Simulation summary

| compound | symmetry | system | functional | remark | result |
|---|---|---|---|---|---|
| Mo | Im-3m | free-standing 1.12 nm thick (110) film, 5 atomic layers, with 7.1 N atoms/nm² adsorbed in an ordered layer on the top face, 300 K, current along [1-1-1] | RPBE on rescaled r2SCAN geometries | not checked against measurements | G_ball/W 13.3 G₀/nm; ballistic conductance per unit area 0.919 ×10¹⁵ S/m²; (G_bal/A)/(G_bal/A)_bulk 0.753; conductivity normalised by its bulk value at the same constant τ 0.518; ballistic conductance normalized to the clean-film value in the same crystallographic direction 0.677 |
| CoSi2 | Fm-3m | free-standing 0.61 nm thick (111) film, 6 atomic layers, both faces Si-terminated and cut 0.77 Å above the next Co layer, with 8.2 Cl atoms/nm² adsorbed in an ordered layer on the top face, 300 K, current along [10-1] | RPBE on rescaled r2SCAN geometries | not checked against measurements | G_ball/W 4.00 G₀/nm; ballistic conductance per unit area 0.498 ×10¹⁵ S/m²; (G_bal/A)/(G_bal/A)_bulk 0.636; conductivity normalised by its bulk value at the same constant τ 0.601; ballistic conductance normalized to the clean-film value in the same crystallographic direction 0.483 |
| Os | P63/mmc | free-standing 0.86 nm thick (0001) film, 4 atomic layers, 300 K, current along [11-20] | r²SCAN | not checked against measurements | G_ball/W 16.2 G₀/nm; ballistic conductance per unit area 1.45 ×10¹⁵ S/m²; (G_bal/A)/(G_bal/A)_bulk 1.24; conductivity normalised by its bulk value at the same constant τ 1.10 |
| CoSi | P213 | free-standing 0.76 nm thick (111) film, 12 atomic layers, unlike faces with the top one Co-terminated and cut 0.71 Å above the next Si layer, 300 K, current along [10-1] | PBEsol on rescaled r2SCAN geometries | not checked against measurements; functionals differ widely on its moments | ballistic conductance per unit width for a Fermi level shift of -0.2 eV 3.02 G₀/nm; ballistic conductance per unit width for a Fermi level shift of -0.1 eV 2.92 G₀/nm; ballistic conductance per unit width for a Fermi level shift of +0.1 eV 2.41 G₀/nm; ballistic conductance per unit width for a Fermi level shift of +0.2 eV 2.32 G₀/nm |